DFT results

rhombohedral Co$_4$Fe [#166], (0001) facet, 12.0 Å thin film by DFT (PBEsol) → total magnetic moment per atom 1.95 μB per atom
Fe3CoPt4Ni6 [Pm] by r2SCAN meta-GGA → total magnetic moment per atom 1.17 μB per atom
Al$_2$Ga$_2$Mn$_3$, (100)-oriented film, about 8 Å thick, orientation given in the ordered crystal's axes, with tin in place of the outermost aluminum by HISS → total magnetic moment per atom 1.58 μB per atom
tetragonal Al$_4$Mn [#87] by PBEsol+SOC → total magnetic moment per atom 0.26 μB per atom